DFT results

| Compound | Space group | Method | Remark | Result |
|---|---|---|---|---|
| AlGeO3 | P-31m | HSE06 | - | calculated minimum direct band gap 4.99 eV |
| AsGePZn | Cc | HSE06 | - | calculated minimum direct band gap 1.68 eV |
| F6RhTl3 | Fm-3m | HSE06 | - | calculated minimum direct band gap 3.98 eV |
| Al2CaP2 | P6_3/mmc | HSE06 | - | calculated minimum direct band gap 2.47 eV |
| CsF7Sb2 | C2/c | r2SCAN+rVV10 | - | calculated minimum direct band gap 4.86 eV |
| AgAl3As2Te2 | P-4m2 | HSE06 | - | calculated minimum direct band gap 1.67 eV; calculated band-gap energy (incl. SOC) 1.51 eV; mass density 4.63 g/cm3; energy above the convex hull of competing phases 33 meV/atom |
| O3SZn | Pnma | HSE06 | - | calculated minimum direct band gap 5.62 eV |
| Ag3CsTe2 | C2/m | HSE06 | - | calculated minimum direct band gap 1.08 eV |
| AlBa2NdO5 | P2_1 | r²SCAN | 4f levels left out | calculated minimum direct band gap 4.47 eV |
| MgS | F-43m | HSE06 | - | calculated minimum direct band gap 4.55 eV |
| Al2SeSi | I-42d | HSE06 | - | calculated minimum direct band gap 1.98 eV |
| Ag2GaAlO4 | P-3m1 | r²SCAN | - | calculated minimum direct band gap 2.69 eV |
| Li3Nb3O12Te | P1 | r²SCAN | - | calculated minimum direct band gap 2.95 eV |
| AsLuO4 | I4_1/amd | HSE06 | - | calculated minimum direct band gap 6.03 eV; calculated band-gap energy (incl. SOC) 6.03 eV; mass density 6.86 g/cm3; energy above the convex hull of competing phases -185 meV/atom |
| Li4O5Sc2 | Cmmm | HSE06 | - | calculated minimum direct band gap 5.09 eV |
| IrO4Sr | C2/c | HSE06 | - | calculated minimum direct band gap 1.92 eV |